First-principles data

Q: What does r2SCAN give for Ni4Rh3Ir (C2/m)?
A: The formation energy is 0.05 eV/atom.

Task: estimate the HSE06 result for Rb2LiScCl6 (#225).
Answer: calculated band gap 5.35 eV

Q: What does r2SCAN give for Ba2RuO3 (#71)?
A: The elastic constant (C44) is 38.5 GPa, the elastic constant (C55) is 39.4 GPa and the elastic constant (C66) is 40.8 GPa.

Q: What does r2SCAN+rVV10 give for Rb2PuI2Cl4 (#12)?
A: The electron density of states mass is 10 m_e, the effective density of conduction states at 300 K is 8.2e+20 per cm³, the distance to the next conduction band of its spin is 0.24 eV, the hole mass is 3.6 m_e, the hole density of states mass is 4.3 m_e and the effective density of valence states at 300 K is 2.2e+20 per cm³.

Task: estimate the r2SCAN result for IrP3O9 (#9).
Answer: electron mass (along b) 10 m_e, electron mass (at 13° from the normal to the bc plane) 15 m_e and electron mass (at 13° from c) 20 m_e

Q: What does r2SCAN give for SrCu2Ga3 (#63) (remark: metallic, and in good metals electrons carry most of the heat)?
A: The bulk over shear modulus is 1.59, the longitudinal sound speed is 4.70 km/s, the transverse sound speed is 2.75 km/s, the mean sound speed is 3.05 km/s, the Debye temperature is 347 K and the minimum lattice thermal conductivity is 0.83 W/(m K).

Task: estimate the r2SCAN result for La2Ni4AgSb3 (P-4m2).
Answer: unscreened plasma energy of free electrons 3.22 eV, least unscreened plasma energy over polarisations 1.88 eV, lowest plasmon 13.76 eV, sunlight absorbed by an opaque piece 49 %, daylight through a 10 nm film 31 % and width of hyperbolic range 0.00 eV

Task: estimate the r2SCAN result for Co5Ir2 (C2/m).
Answer: plasma frequency 5.46 eV, rms Fermi velocity 4.27 ×10⁵ m/s, resistivity times mean free path 8.07 ×10⁻¹⁶ Ω m², lowest plasma frequency 4.99 eV, highest plasma frequency 5.69 eV and resistivity times mean free path along best axis 7.31 ×10⁻¹⁶ Ω m²

Task: estimate the r2SCAN result for Sc4Co2CuZn (#166).
Answer: states at the Fermi level per eV per atom of its element (Sc 3d) 0.69, states at the Fermi level per eV per atom of its element (Co 3d) 0.31, states at the Fermi level per eV per atom of its element (Cu 3d) 0.19 and states at the Fermi level per eV per atom of its element (Zn 3d) 0.016

Q: What does r2SCAN+rVV10 give for La5Si2Sb2 (#64)?
A: The states at the Fermi level per eV per atom of its element (La 5d) is 0.96, the states at the Fermi level per eV per atom of its element (La 4f) is 0.072, the states at the Fermi level per eV per atom of its element (Si 3p) is 0.15, the states at the Fermi level per eV per atom of its element (Sb 5s) is 0.010 and the states at the Fermi level per eV per atom of its element (Sb 5p) is 0.097.

Task: estimate the r2SCAN+rVV10 result for TlGeBr2Cl (#8).
Answer: calculated band gap 1.03 eV

Task: estimate the r2SCAN result for TbPd2Sn (#225).
Answer: elastic constant (C11) 152 GPa, elastic constant (C12) 103 GPa and elastic constant (C44) 17.4 GPa